## Mn-Fe-Co compound MnFe<sub>4</sub>Co in P3m1, no. 156
MEAM (force field) results
c<sub>44</sub>: 42.06 GPa
Poisson's ratio (Hill): 0.370
polycrystalline longitudinal sound velocity: 5.527 km s⁻¹
v<sub>t</sub> (polycrystal): 2.508 km s⁻¹
Θ<sub>D</sub> (elastic): 370.4 K

## CN<sub>4</sub>Nb<sub>4</sub>Ta in I4mm, no. 107
SevenNet-l3i5 (machine-learned potential) results
c<sub>44</sub>: 67.36 GPa
Poisson's ratio (Hill): 0.346
polycrystalline longitudinal sound velocity: 6.659 km s⁻¹
v<sub>t</sub> (polycrystal): 3.235 km s⁻¹
Θ<sub>D</sub> (elastic): 485.3 K

## Rb-Na-Mg-Bi compound RbNaMg<sub>2</sub>Bi<sub>2</sub> in P4mm, no. 99
PET-MAD-S 1.6 (machine-learned potential) results
c<sub>44</sub>: 7.23 GPa
Poisson's ratio (Hill): 0.221
polycrystalline longitudinal sound velocity: 2.514 km s⁻¹
v<sub>t</sub> (polycrystal): 1.504 km s⁻¹
Θ<sub>D</sub> (elastic): 153.5 K

## zirconium hafnium oxide (ZrHfO<sub>4</sub>) in I4<sub>1</sub>/a, no. 88
N12 results
c<sub>44</sub>: 19.82 GPa
Poisson's ratio (Hill): 0.355

## V-Mo-Cr compound V<sub>2</sub>Mo<sub>3</sub>Cr<sub>4</sub> in P-3m1, no. 164
PET-OMat-S (machine-learned potential) results
c<sub>44</sub>: 111.1 GPa
Poisson's ratio (Hill): 0.322
polycrystalline longitudinal sound velocity: 6.546 km s⁻¹
v<sub>t</sub> (polycrystal): 3.357 km s⁻¹
Θ<sub>D</sub> (elastic): 471.5 K

## magnesium beryllium lead arsenide (MgBePb<sub>2</sub>As<sub>4</sub>) in I-4, no. 82
DFT (r2SCAN) results
c<sub>44</sub>: 36.02 GPa
Poisson's ratio (Hill): 0.282
polycrystalline longitudinal sound velocity: 3.888 km s⁻¹
v<sub>t</sub> (polycrystal): 2.141 km s⁻¹
Θ<sub>D</sub> (elastic): 239.4 K

## Al<sub>2</sub>As<sub>2</sub>InSb in I-4m2, no. 119
SevenNet-l3i5 (machine-learned potential) results
c<sub>44</sub>: 26.77 GPa
Poisson's ratio (Hill): 0.323
H<sub>V</sub> (empirical estimate): 3.340 GPa
polycrystalline longitudinal sound velocity: 4.402 km s⁻¹
v<sub>t</sub> (polycrystal): 2.252 km s⁻¹
Θ<sub>D</sub> (elastic): 247.5 K

## Ba-Au-Bi compound BaAu<sub>2</sub>Bi<sub>4</sub> in P4<sub>2</sub>/mnm, no. 136
MACE-MPA-0 (machine-learned potential) results
c<sub>44</sub>: 16.35 GPa
Poisson's ratio (Hill): 0.382

## Ta-Pt compound TaPt<sub>8</sub> in I4/mmm, no. 139
EAM (force field) results
c<sub>44</sub>: 67.24 GPa
Poisson's ratio (Hill): 0.413
polycrystalline longitudinal sound velocity: 3.837 km s⁻¹
v<sub>t</sub> (polycrystal): 1.478 km s⁻¹
Θ<sub>D</sub> (elastic): 200.8 K

## GeMoSi in P4/nmm, no. 129
PET-OMat-S (machine-learned potential) results
c<sub>44</sub>: 108.5 GPa
Poisson's ratio (Hill): 0.226
polycrystalline longitudinal sound velocity: 6.521 km s⁻¹
v<sub>t</sub> (polycrystal): 3.878 km s⁻¹
Θ<sub>D</sub> (elastic): 515.8 K

## Au2Ag7 in P-31m
EAM (force field) results
c<sub>44</sub>: 27.41 GPa
Poisson's ratio (Hill): 0.367

## Mg-Rh-Au compound Mg<sub>2</sub>RhAu in P4/mmm, no. 123
MACE-MPA-0 (machine-learned potential) results
c<sub>44</sub>: 55.23 GPa
Poisson's ratio (Hill): 0.306

## Ru4RhAl5 in P4/m
SevenNet-l3i5 (machine-learned potential) results
c<sub>44</sub>: 59.96 GPa
Poisson's ratio (Hill): 0.347
polycrystalline longitudinal sound velocity: 6.193 km s⁻¹
v<sub>t</sub> (polycrystal): 2.996 km s⁻¹
Θ<sub>D</sub> (elastic): 421.0 K

## Pb<sub>2</sub>S<sub>3</sub>SeSn<sub>2</sub> in R-3m, no. 166
DFT (PBEsol) results
c<sub>44</sub>: 51.38 GPa
Poisson's ratio (Hill): 0.266
polycrystalline longitudinal sound velocity: 3.892 km s⁻¹
v<sub>t</sub> (polycrystal): 2.199 km s⁻¹
Θ<sub>D</sub> (elastic): 247.9 K

## AsCu<sub>2</sub>NiS<sub>4</sub> in I-42m, no. 121
MACE-MPA-0 (machine-learned potential) results
c<sub>44</sub>: 26.23 GPa
Poisson's ratio (Hill): 0.367
polycrystalline longitudinal sound velocity: 4.359 km s⁻¹
v<sub>t</sub> (polycrystal): 1.997 km s⁻¹
Θ<sub>D</sub> (elastic): 254.5 K

## barium magnesium oxide (BaMgO<sub>2</sub>) in P3<sub>1</sub>21, no. 152
hybrid DFT (HSE06) results
c<sub>44</sub>: 45.80 GPa
Poisson's ratio (Hill): 0.285
polycrystalline longitudinal sound velocity: 5.500 km s⁻¹
v<sub>t</sub> (polycrystal): 3.016 km s⁻¹
Θ<sub>D</sub> (elastic): 390.1 K